ωB97M-V/SMD//B3LYP-D4 predicts that the silicon nitride wet-etch step in which H2O cleaves the Si-N bond of the model cluster Si(NH2)2(OH)-NHSiH3 in aqueous solution (3 additional explicit water molecules, pure water, associative mechanism) (remark: this method missed its lab check; the change with temperature is unreliable; ωB97M-V's Si-N barriers are far below those from measured etch rates) has an activation free energy at 80 °C (largest rise from the reactants or any earlier minimum) of 66.9 kJ/mol, a log10 of the per-bond transition state theory rate in s⁻¹ at 80 °C in pure H2O of 3.0, an activation free energy at 160 °C (largest rise from the reactants or any earlier minimum) of 79.2 kJ/mol and a log10 of the per-bond transition state theory rate in s⁻¹ at 160 °C in pure H2O of 3.4.
ωB97M-V/SMD//B3LYP-D4 gives HF-assisted hydrolysis of the Ge–Si bond in the SiGe cluster model Ge(SiH3)(OH)2-SiH3 in aqueous solution (1 M etchant, +3 explicit H2O, direct reaction, no adduct formed) (remark: this method missed its lab check; the change with temperature is unreliable; ωB97M-V's barriers for Ge and SiGe are far above those from measured etch rates) an activation free energy at 80 °C (largest rise from the reactants or any earlier minimum) of 173.4 kJ/mol and a lg(k/s⁻¹) per bond from Eyring theory at 80 °C and c(etchant) = 1 mol/L of -12.8.
ωB97M-V/SMD//B3LYP-D4 predicts that aqueous-phase Si–N bond breaking by HF in silicon nitride modeled by the Si(NHSiH3)2(NH2)-NHSiH3 cluster (associative pathway, 3 additional explicit waters, etchant concentration 1 mol/L) (remark: this method missed its lab check; the change with temperature is unreliable; probably overstates the barrier, as another protonated group would leave first; ωB97M-V's Si-N barriers are far below those from measured etch rates) has an activation free energy at 80 °C (largest rise from the reactants or any earlier minimum) of 72.0 kJ/mol and a lg(k/s⁻¹) per bond from Eyring theory at 80 °C and c(etchant) = 1 mol/L of 2.2.
ωB97M-V/SMD//B3LYP-D4 gives H3PO4-assisted hydrolysis of the Si–N bond in the SiCN cluster model Si(OH)3-NHCH3 in aqueous solution (associative pathway, 3 additional explicit waters, etchant concentration 1 mol/L) (remark: this method missed its lab check; the change with temperature is unreliable; ωB97M-V's Si-N barriers are far below those from measured etch rates) a Gibbs free energy barrier at 80 °C (largest rise from the reactants or any preceding minimum, including off-path minima) of 39.2 kJ/mol, a lg(k/s⁻¹) per bond from Eyring theory at 80 °C and c(etchant) = 1 mol/L of 7.1, a Gibbs free energy barrier at 160 °C (largest rise from the reactants or any preceding minimum, including off-path minima) of 39.8 kJ/mol and a lg(k/s⁻¹) per bond from Eyring theory at 160 °C and c(etchant) = 1 mol/L of 8.2.
ωB97M-V/SMD//B3LYP-D4 predicts that the aqueous cleavage of the Zn-O bond of Zn(OH)(H2O)2-OZn(OH)(H2O)2 (a cluster model of an oxide of In, Ga, Zn or Sn, such as IGZO or ITO) by water (3 further explicit waters, in pure water, hydrolysis) (remark: this method missed its lab check; the change with temperature is unreliable; the metal has fewer neighbors than in many solids, so may react far more easily than its film; the metal may hold too few waters; ωB97M-V's barriers on metals are below measured ones; forms with a further bridge, which can be much lower, were left out) has an activation free energy at 80 °C (largest rise from the reactants or any earlier minimum) of 35.3 kJ/mol, a log10 of the per-bond transition state theory rate in s⁻¹ at 80 °C in pure H2O of 7.6, an activation free energy at 160 °C (largest rise from the reactants or any earlier minimum) of 50.3 kJ/mol and a log10 of the per-bond transition state theory rate in s⁻¹ at 160 °C in pure H2O of 6.9.
ωB97M-V/SMD//B3LYP-D4 predicts that the aqueous cleavage of the In-O bond of In(OH)2(H2O)-OZn(OH)(H2O)2 (a cluster model of an oxide of In, Ga, Zn or Sn, such as IGZO or ITO) by acid hydrolysis with H3O⁺ (3 further explicit waters, etchant at 1 mol/L, hydrolysis) (remark: this method missed its lab check; the change with temperature is unreliable; the metal has fewer neighbors than in many solids, so may react far more easily than its film; the metal may hold too few waters; ωB97M-V's barriers on metals are below measured ones; forms with a further bridge, which can be much lower, were left out) has an activation free energy at 80 °C (largest rise from the reactants or any earlier minimum) of 50.1 kJ/mol, a lg(k/s⁻¹) per bond from Eyring theory at 80 °C and c(etchant) = 1 mol/L of 5.5, an activation free energy at 160 °C (largest rise from the reactants or any earlier minimum) of 52.3 kJ/mol and a lg(k/s⁻¹) per bond from Eyring theory at 160 °C and c(etchant) = 1 mol/L of 6.7.
ωB97M-V/SMD//B3LYP-D4 predicts that the aqueous cleavage of the Ge-Ge bond of GeH2(GeH3)-GeH3 (a cluster model of germanium) by F⁻ with NH4⁺ (3 further explicit waters, etchant at 1 mol/L, its parts already together, direct path with no adduct) (remark: this method missed its lab check; the change with temperature is unreliable; ωB97M-V's barriers for Ge and SiGe are far above those from measured etch rates) has an activation free energy at 80 °C (largest rise from the reactants or any earlier minimum) of 163.9 kJ/mol and a log10 of the Eyring rate constant per bond (s⁻¹) at 80 °C and 1 M preassociated etchant of -11.4.
ωB97M-V/SMD//B3LYP-D4 gives the aqueous oxidation of the Si-Si bond of SiF-Si across the dimer of a nine-atom cage cut from Si(100) and capped with H (a cluster model of silicon) by H2O2 (stepwise oxidative pathway, 1 M etchant, 3 added explicit waters) (remark: this method missed its lab check; the change with temperature is unreliable) an activation free energy at 80 °C (largest rise from the reactants or any earlier minimum) of 97.2 kJ/mol and a lg(k/s⁻¹) per bond from Eyring theory at 80 °C and c(etchant) = 1 mol/L of -1.5.